When Ca2BiSb2 (space group Immm) (-1.2% biaxial strain in the (100) plane) is calculated with PBEsol, the mean atomic volume is 29.1 Å³/atom.

We ran PET-OMat-S (machine-learned potential) on tetragonal Pt2Ni2GeSi (space group P4mm) and found that its mean atomic volume is 13.4 Å³/atom.

We ran PET-OMAD-S (machine-learned potential) on MgCdZn2S3Se (space group Cm) and found that its mean atomic volume is 22.1 Å³/atom.

We ran r²SCAN+SOC on trigonal MgCd7SSe7 (space group P3m1) ((0001) in-plane biaxial strain of -1%) and found that its mean atomic volume is 27.8 Å³/atom.